First-principles data

As$_{2}$Cu$_{2}$Th (P-3m1) | DFT (r2SCAN) | density: 8.55 g/cc | decomposition energy ΔE$_{d}$ (compound minus competing phases): 18 meV atom⁻¹ | cohesive energy (E$_{coh}$): 4.64 eV/atom
K$_{4}$Mo$_{14}$N$_{21}$ (R3) | DFT (r2SCAN) | density: 5.98 g/cc | decomposition energy ΔE$_{d}$ (compound minus competing phases): 92 meV atom⁻¹ | cohesive energy (E$_{coh}$): 5.17 eV/atom | electronic DOS g(E$_{F}$): 0.21 per eV per atom
HoBeSi (P4/nmm) | DFT (r2SCAN) | density: 6.66 g/cc | decomposition energy ΔE$_{d}$ (compound minus competing phases): 188 meV atom⁻¹ | electronic DOS g(E$_{F}$): 0.40 per eV per atom
CdO$_{6}$Sn$_{2}$Zn (Pmc2$_{1}$) | DFT (r2SCAN) | density: 7.33 g/cc | decomposition energy ΔE$_{d}$ (compound minus competing phases): 55 meV atom⁻¹ | cohesive energy (E$_{coh}$): 4.27 eV/atom
MnTi3O6 (R3) | DFT (r2SCAN) | density: 4.65 g/cc | decomposition energy ΔE$_{d}$ (compound minus competing phases): 20 meV atom⁻¹ | cohesive energy (E$_{coh}$): 6.41 eV/atom | electronic DOS g(E$_{F}$): 0.22 per eV per atom
CuNaPt (Imma) | DFT (r2SCAN) | density: 9.60 g/cc | decomposition energy ΔE$_{d}$ (compound minus competing phases): -20 meV atom⁻¹ | cohesive energy (E$_{coh}$): 3.81 eV/atom | electronic DOS g(E$_{F}$): 0.37 per eV per atom
B$_{3}$Cs$_{2}$Pd$_{6}$ (P-3) | DFT (r2SCAN) | density: 4.78 g/cc | decomposition energy ΔE$_{d}$ (compound minus competing phases): 164 meV atom⁻¹ | cohesive energy (E$_{coh}$): 4.11 eV/atom | electronic DOS g(E$_{F}$): 0.34 per eV per atom
Ti2Co2AlSi (P21/m) | DFT (r2SCAN) | density: 5.50 g/cc | decomposition energy ΔE$_{d}$ (compound minus competing phases): 138 meV atom⁻¹ | cohesive energy (E$_{coh}$): 5.06 eV/atom | electronic DOS g(E$_{F}$): 0.48 per eV per atom
rhodonite (MnO$_{3}$Si) (P-1) | r²SCAN+U | density: 3.74 g/cc | decomposition energy ΔE$_{d}$ (compound minus competing phases): -4 meV atom⁻¹; vs lab value: density 3.57 g/cm³ (rhodonite, natural mineral, may contain Ca)
N$_{2}$WZn (R3m) | DFT (r2SCAN) | density: 10.90 g/cc | decomposition energy ΔE$_{d}$ (compound minus competing phases): 15 meV atom⁻¹ | cohesive energy (E$_{coh}$): 5.19 eV/atom
Cu$_{6}$F$_{42}$MnSb$_{6}$Si (R-3) | DFT (r2SCAN) | density: 4.20 g/cc | decomposition energy ΔE$_{d}$ (compound minus competing phases): 66 meV atom⁻¹ | cohesive energy (E$_{coh}$): 3.81 eV/atom
NaO$_{12}$Sr$_{9}$Tl$_{5}$ (P31m) | r²SCAN+rVV10 | density: 6.66 g/cc | cohesive energy (E$_{coh}$): 4.70 eV/atom
Ta8SnBi (P4mm) | r²SCAN+rVV10 | density: 14.71 g/cc | decomposition energy ΔE$_{d}$ (compound minus competing phases): 123 meV atom⁻¹ | cohesive energy (E$_{coh}$): 7.23 eV/atom | electronic DOS g(E$_{F}$): 0.87 per eV per atom
S$_{3}$Se$_{3}$Zr$_{2}$ (Pm) | DFT (r2SCAN) | density: 4.63 g/cc | decomposition energy ΔE$_{d}$ (compound minus competing phases): 0 meV atom⁻¹ | cohesive energy (E$_{coh}$): 4.82 eV/atom
AsCsS$_{5}$Se (P1) | r²SCAN+rVV10 | density: 3.13 g/cc | decomposition energy ΔE$_{d}$ (compound minus competing phases): 24 meV atom⁻¹ | cohesive energy (E$_{coh}$): 3.14 eV/atom
CsN$_{40}$Si$_{20}$Ti$_{2}$W$_{8}$ (Pm) | DFT (r2SCAN) | density: 4.95 g/cc | decomposition energy ΔE$_{d}$ (compound minus competing phases): 24 meV atom⁻¹ | electronic DOS g(E$_{F}$): 0.07 per eV per atom